Calculated properties

## Li2MnCrO4 in C2/m
r²SCAN results
maximum on-site magnetic moment: 3.25 μB
saturation magnetisation μ_0M_s: 0.00 T
energy of the lowest non-ferromagnetic order relative to the ferromagnetic state: -60 meV per magnetic atom

## V₃(P₂O₇)₂ in No. 14
r2SCAN+U results
remark: the magnetic order is undecided
maximum on-site magnetic moment: 1.96 μB
saturation magnetisation μ_0M_s: 0.00 T
Fermi-level spin polarization magnitude: 0.00 %
energy of the lowest non-ferromagnetic order relative to the ferromagnetic state: -4 meV per magnetic atom

## niobium chromium carbide (Nb₂Cr₂C₃) in No. 12
r²SCAN results
maximum on-site magnetic moment: 1.04 μB
saturation magnetisation μ_0M_s: 0.00 T
Fermi-level spin polarization magnitude: 0.00 %
energy of the lowest non-ferromagnetic order relative to the ferromagnetic state: -41 meV per magnetic atom

## Fe3GaAl in R-3m
r²SCAN results
maximum on-site magnetic moment: 2.38 μB
saturation magnetisation μ_0M_s: 1.10 T
Fermi-level spin polarization magnitude: 22 %
energy of the lowest non-ferromagnetic order relative to the ferromagnetic state: 8 meV per magnetic atom